DFT results

Q: What does BEEF-vdW give for Ga$_{2}$InNb$_{4}$Pd$_{8}$Tl in Fmmm (remark: doubtful: it includes the strain energy of another functional's geometry)?
A: The mixing energy relative to Nb$_{2}$Pd$_{4}$InGa and Nb$_{2}$Pd$_{4}$TlGa in the Pmmm structure is 2.178 meV/atom.